crystal; space group; case; method; remark; lithium binding energy (weakest-bound atom) [eV]; deintercalation potential of the least strongly bound Li atom [V]
KLi2BO3; Pmmn; element: Li; r2SCAN meta-GGA; may include the filling of a band; 4.25; 4.25